When Au3BrCl2Cs6 (C2/m, monoclinic) is calculated with r2SCAN+rVV10, the heat of formation is -1.21 eV per atom.